{"formula": "Ca2AgInTe4", "sg": "I-42m", "xc": "r2SCAN+rVV10", "ρ [g/cm³]": 4.38, "decomposition energy (negative if stable) [meV atom⁻¹]": 209, "atomization energy per atom [eV per atom]": 3.43}
{"formula": "LiGeTe2(100) surface", "sg": "P-1, #2", "xc": "DFT (r2SCAN)", "ΔE_ads of undissociated H2 at the r²SCAN level [eV]": -0.09}
{"formula": "Ti4Ge3Si", "sg": "P21/m", "case": "(012) surface", "xc": "DFT-PBEsol", "E_surf [J/m²]": 1.69}
{"formula": "MnGa7B8F32", "sg": "P1, #1", "xc": "DFT (r2SCAN)", "bulk modulus B [GPa]": 10}
{"formula": "ullmannite-type PdSbSe", "xc": "DFT (r2SCAN)", "bulk modulus B [GPa]": 91}
{"formula": "Fe6CoGe", "sg": "R-3m", "xc": "DFT (r2SCAN)", "shear modulus [GPa]": 85, "Young's modulus (Y) [GPa]": 220}
{"formula": "Al10ZnO16", "sg": "Cm, #8", "xc": "DFT (r2SCAN)", "mean atomic volume [Å³ per atom]": 9.3}
{"formula": "Zr2Sc3Sb3", "sg": "P6_3/mcm, #193", "xc": "DFT (r2SCAN)", "elongation ratio of the Wulff shape": 1, "flatness of the Wulff polyhedron": 1, "fractional area of the dominant set of symmetry-equivalent faces on the Wulff polyhedron [%]": 48, "area-averaged γ of the equilibrium crystal shape (ECS) [J/m²]": 1.207, "5 nm particle formation energy [eV per atom]": -0.703, "sphericity of the Wulff shape": 0.94}
{"formula": "Er4Sb3Se(01-18) surface", "sg": "R-3m, #166", "xc": "RPBE", "RPBE ΔE_ads(*H) [eV]": 0.05}
{"formula": "In3ZnSr(101) surface", "sg": "I4mm, #107", "xc": "DFT (r2SCAN)", "remark": "on the Sr side of (101), N next to Sr, H to In and Sr", "r2SCAN E_act for surface dissociation of NH3 (gas-phase initial state) [eV]": 0.33, "r2SCAN NH3* dissociation barrier [eV]": 1.08, "NH3 dissociation TS energy (r2SCAN) [eV]": 0.331, "r2SCAN energy of NH3 fragments coadsorbed on neighboring sites [eV]": -0.58}
{"formula": "ScY3O6", "sg": "R-3, #148", "xc": "the study of doping limits (r2SCAN, against HSE06's band edges)", "p-type pinning energy relative to the VBM [eV]": 0.77}
{"formula": "Ti2Sc2O7", "sg": "C2/m, #12", "xc": "DD-r2SCANH", "calculated bandgap energy [eV]": 6.38}
{"formula": "SnNaF5", "sg": "C2/c, #15", "xc": "DFT (r2SCAN)", "ρ [g/cm³]": 3.65, "atomization energy per atom [eV per atom]": 4.07}
{"formula": "Ca7Pd8GaTe8O48", "sg": "P1", "xc": "DFT (r2SCAN)", "ρ [g/cm³]": 5.46, "decomposition energy (negative if stable) [meV atom⁻¹]": 35, "atomization energy per atom [eV per atom]": 4.29}
{"formula": "GaSrAsO", "sg": "Cmcm, #63", "xc": "hybrid DFT (HSE06)", "calculated bandgap energy [eV]": 1.02}
{"formula": "CsPbPS4", "sg": "Pnma", "xc": "hybrid DFT (HSE06)", "calculated bandgap energy [eV]": 3.29}
{"formula": "InZnAgSe3", "sg": "Cm, #8", "xc": "hybrid DFT (HSE06)", "calculated bandgap energy [eV]": 0.91}
{"formula": "Ta2HgO6", "sg": "Pbcn, #60", "xc": "hybrid DFT (HSE06)", "calculated smallest direct band-gap energy E_g,dir [eV]": 4.61}
{"formula": "Al7Ta", "sg": "Fm-3m, #225", "xc": "DFT (r2SCAN)", "ρ [g/cm³]": 4.80, "decomposition energy (negative if stable) [meV atom⁻¹]": 124, "atomization energy per atom [eV per atom]": 4.20, "density of states at the Fermi energy [per eV per atom]": 0.52}
{"formula": "AlRu4Sc3", "sg": "Pmmm, #47", "xc": "DFT (r2SCAN)", "ρ [g/cm³]": 7.57, "decomposition energy (negative if stable) [meV atom⁻¹]": 11, "atomization energy per atom [eV per atom]": 5.69, "density of states at the Fermi energy [per eV per atom]": 0.79}
{"formula": "BaAlBO4", "sg": "R3", "xc": "DFT (r2SCAN)", "mean atomic volume [Å³ per atom]": 13.5}
{"formula": "Tl5Mg7", "sg": "Cmmm, #65", "xc": "DFT (r2SCAN)", "calculated bandgap energy [eV]": 0.00}
{"formula": "Au2HgGeSeS3(001) surface", "sg": "Cm, #8", "xc": "DFT (r2SCAN)", "E_surf [J/m²]": 0.04}
{"formula": "Mg56Si7N48Te", "sg": "F222, #22", "xc": "hybrid DFT (HSE06)", "calculated bandgap energy [eV]": 0.60}
{"formula": "Rb2NaZn2H5C4O14", "sg": "P2_1/c, #14", "xc": "DFT (r2SCAN)", "shear modulus [GPa]": 19, "Young's modulus (Y) [GPa]": 51}
{"formula": "Co5Fe", "sg": "P-3m1, #164", "xc": "DFT (r2SCAN)", "magnetization M [μB/atom]": 2.06}
{"formula": "MgTiP2O8", "sg": "Pmc2_1, #26", "xc": "r2SCAN+U", "shear modulus [GPa]": 52, "Young's modulus (Y) [GPa]": 122}
{"formula": "InGa2AlO6", "sg": "C2/c", "case": "(110) surface", "xc": "band alignment (HSE06, as a correction to r2SCAN)", "remark": "about 0.4 eV more on a face of like energy", "valence-band discontinuity ΔE_v seen by holes from cubic SiC (HSE06 hybrid functional) [eV]": 1.33}
{"formula": "ordered Zr0.25Ti0.75N(201) surface", "sg": "Cmmm, #65", "xc": "r2SCAN+rVV10", "E_surf [J/m²]": 1.74}
{"formula": "ordered Ga0.75Al0.25P", "sg": "P-43m, #215", "case": "S(P)", "xc": "a hydrogen-like model (on r2SCAN's band mass)", "remark": "a hydrogen-like estimate", "min(E_T − E_V, E_C − E_T) for the deepest defect level in HSE06 [eV]": 0.04, "sulfur donor binding energy below the conduction band edge with the HSE06 hybrid functional [eV]": 0.04}
{"formula": "Al2VTi4CN2", "sg": "R3m, #160", "case": "neutral Va(N)", "xc": "DFT (r2SCAN)", "net magnetic moment of the vacancy supercell relative to the pristine supercell [μ_B]": 0.00}
{"formula": "RbC3O3", "sg": "C2/m", "xc": "r2SCAN+rVV10", "ρ [g/cm³]": 3.02, "decomposition energy (negative if stable) [meV atom⁻¹]": 263, "atomization energy per atom [eV per atom]": 5.68}